formula, symmetry, case, theory, remark, result
beta-InSe, P63/mmc, "sheet, 2 layers", r2SCANh+D4, -, ionization energy 6.20 eV
In3AlGa2S3Se3, Cm, "sheet, 1 layer", PBE+D3(BJ), -, formation energy -0.52 eV/atom
YbMg2Sb2, P-3m1, "(0001) surface, 7.4 Å film", HSE03, 4f levels left out, calculated band gap 1.87 eV
ordered AgBr0.5I0.5 (11-20) surface, R3m, 6.7 Å film, PBE, doubtful: it includes the strain energy of another functional's geometry, surface energy 0.03 J/m2